Simulation summary

[r²SCAN+rVV10] tetragonal WGe₂ (tungsten digermanide) [I4/mmm, No. 139]: DOS near EF (about ±0.2 eV) = 0.198 states/eV per atom, mean Fermi speed = 4.669 10⁵ m/s
[PBEsol] In, (001) film, about 12 Å thick, with Ag for the outermost In (remark: doubtful): DOS near EF (about ±0.2 eV) = 0.318 states/eV per atom
[PBE] orthorhombic WMo₂(001) surface [Fmmm, No. 69], 6.7 Å film: DOS near EF (about ±0.2 eV) = 0.949 states/eV per atom
[optB88-vdW] orthorhombic HfTiSi₂(100) surface [Pmn2₁, No. 31], 3.7 Å film: DOS near EF (about ±0.2 eV) = 0.751 states/eV per atom
[WC] orthorhombic TiSi (titanium monosilicide) [Cmmm, No. 65], (010)-oriented surface, 10.5 Å film: DOS near EF (about ±0.2 eV) = 0.751 states/eV per atom
[PBE] hexagonal NbSe₂ (niobium diselenide) [P6₃/mmc, No. 194], 2D form, 2 layers: DOS near EF (about ±0.2 eV) = 0.853 states/eV per atom
[r²SCAN] α-titanium(0001) surface [P6₃/mmc, No. 194], 4.6 Å film: DOS near EF (about ±0.2 eV) = 2.017 states/eV per atom
[LDA] InLiO [P4/mmm], (110) surface, 6.2 Å film: DOS near EF (about ±0.2 eV) = 0.182 states/eV per atom
[LDA] cubic Li₂PdIn(110) surface [F4̄3m, No. 216], 6.7 Å film: DOS near EF (about ±0.2 eV) = 0.489 states/eV per atom
[PBE] CoPdGe2 [Pmn21], (100) surface, 5.1 Å film: DOS near EF (about ±0.2 eV) = 0.706 states/eV per atom
[r²SCAN] Ag2CuSn [Pmn21], (100) surface, 4.7 Å film: DOS near EF (about ±0.2 eV) = 0.521 states/eV per atom
[PBE] NiCu₂Al₃, (101̄0)-oriented film, about 7 Å thick ({211} on the underlying cubic axes), with Sn for the outermost Al: DOS near EF (about ±0.2 eV) = 0.307 states/eV per atom
[BLYP] Rb₂SbCl₆, (111)-oriented film, about 12 Å thick: DOS near EF (about ±0.2 eV) = 0.381 states/eV per atom
[PBEsol] B2 BeNi(110) surface, 7.3 Å film: DOS near EF (about ±0.2 eV) = 0.480 states/eV per atom
[PBEsol] orthorhombic CsSi (cesium monosilicide) [Cmcm, No. 63], (001)-oriented surface, 11.7 Å film: DOS near EF (about ±0.2 eV) = 0.338 states/eV per atom
[optB88-vdW] W5Mo2 [C2/m], (001) surface, 10.5 Å film: DOS near EF (about ±0.2 eV) = 0.817 states/eV per atom
[PBEsol] rhombohedral W₃Re(0001) surface [R3̄m, No. 166], 3.6 Å film: DOS near EF (about ±0.2 eV) = 1.236 states/eV per atom
[r²SCAN] zincblende iron mononitride: DOS near EF (about ±0.2 eV) = 0.546 states/eV per atom, mean Fermi speed = 4.078 10⁵ m/s
[LDA] FePtGa2 [P4/mmm] (remark: doubtful): DOS near EF (about ±0.2 eV) = 0.341 states/eV per atom
[PBE] orthorhombic Ti₂HfCN₂(010) surface [Imm2, No. 44], 6.5 Å film: DOS near EF (about ±0.2 eV) = 0.345 states/eV per atom
[PBE] cubic Fe (iron) [Fm3̄m, No. 225], (001)-oriented surface, 6.8 Å film (remark: doubtful): DOS near EF (about ±0.2 eV) = 2.082 states/eV per atom
[LDA] Ni, (111) film, about 14 Å thick, with Pd for the outermost Ni: DOS near EF (about ±0.2 eV) = 1.506 states/eV per atom, degree of spin polarisation around EF = -71.47 %, max. atomic spin moment ms = 0.671 μ_B
[r²SCAN] hexagonal ScRuGe(101̄0) surface [P6̄2m, No. 189], 11.9 Å film: DOS near EF (about ±0.2 eV) = 0.511 states/eV per atom
[PBE] hexagonal CoCu(112̄0) surface [P6̄m2, No. 187], 3.7 Å film: DOS near EF (about ±0.2 eV) = 0.981 states/eV per atom, degree of spin polarisation around EF = -66.89 %, max. atomic spin moment ms = 1.924 μ_B
[SCAN] Cu (copper), (110)-oriented surface, 8.7 Å film: DOS near EF (about ±0.2 eV) = 0.268 states/eV per atom
[revPBE] SrFe2O3 [Cmmm], (100) surface, 3.8 Å film: DOS near EF (about ±0.2 eV) = 0.525 states/eV per atom, degree of spin polarisation around EF = -98.23 %, max. atomic spin moment ms = 3.531 μ_B
[rSCAN] Ba3Sr [Fm-3m], (110) surface, 3.4 Å film (remark: doubtful): DOS near EF (about ±0.2 eV) = 2.123 states/eV per atom
[PBEsol] monoclinic PtNiGeSi(100) surface [P2₁, No. 4], 9.7 Å film: DOS near EF (about ±0.2 eV) = 0.466 states/eV per atom
[PBEsol] TiW2 [Fmmm], (100) surface, 6.3 Å film: DOS near EF (about ±0.2 eV) = 1.276 states/eV per atom
[PBE] HfCo, (110)-oriented film, about 9 Å thick, with Ga for the outermost Hf: DOS near EF (about ±0.2 eV) = 0.629 states/eV per atom, degree of spin polarisation around EF = -11.88 %, max. atomic spin moment ms = 0.868 μ_B
[PW91] hexagonal Ir₂GaPb [P6̄m2, No. 187] (remark: doubtful): DOS near EF (about ±0.2 eV) = 0.433 states/eV per atom
[PBEsol] orthorhombic HfTiN₂(010) surface [Pmmn, No. 59], 4.4 Å film: DOS near EF (about ±0.2 eV) = 0.429 states/eV per atom